Simulation summary

According to DFT (PBEsol), As migration by the vacancy mechanism in theta-TaN (space group P-6m2) (path: the lowest for long-range travel within one plane, on N's site, paired with a vacancy of N) (remark: a doubtful electronic state; not checked against measurements) has a migration barrier of 4.76 eV.